Calculated properties

We ran r2SCAN meta-GGA on cubic boron phosphide (BP) (F-43m) (tensile axis ∥ [100], all other σ_ij = 0) (remark: not checked against measurements; approximate; only a few wavevectors were tested) and found that its elastic-instability-limited theoretical strength (true stress) is 70.4 GPa and its relative elongation ΔL/L_0 at the first loss of stability is 29.5 %.
When orthorhombic phosphorus (P) (Cmce) (black-P-type (axes a < c < b), uniaxial tensile stress along [100]) is calculated with r2SCAN+rVV10 (remark: not checked against measurements; approximate; only a few wavevectors were tested), the ideal strength (true stress, limited by phonon instability) is 19.1 GPa and the relative elongation ΔL/L_0 at the first loss of stability is 21.5 %.